DFT results

Q: What does HSE06 give for a Hf interstitial in monoclinic HfO2 [P21/c, No. 14] (total magnetic moment 1 μB for q = +1 and 0 μB for q = 0, metastable configuration at q = 0) (remark: the host also self-traps holes; such energies were too low in their lab check)?
A: The vertical emission energy if radiative (hole capture at charge 0) is 4.12 eV and the vertical photoionization energy (hole release from charge +1) is 5.52 eV.